wurtzite boron monophosphide, (101̄0)-oriented surface, 13.8 Å film | PBEsol | ⟨dNN⟩: 1.920 Å | slab thickness between the outermost nuclei: 11.94 Å | shortest interatomic distance: 1.825 Å
wurtzite beryllium telluride, (112̄0)-oriented surface, 16.0 Å film | PBE | ⟨dNN⟩: 2.420 Å | slab thickness between the outermost nuclei: 14.24 Å | shortest interatomic distance: 2.362 Å